formula	space group	functional	formation energy from the elements [eV atom⁻¹]
triclinic CuVF6	#2	DFT-r2SCAN	-2.67
Ca8Cd7As6Se6	Pm	r²SCAN+rVV10	-1.31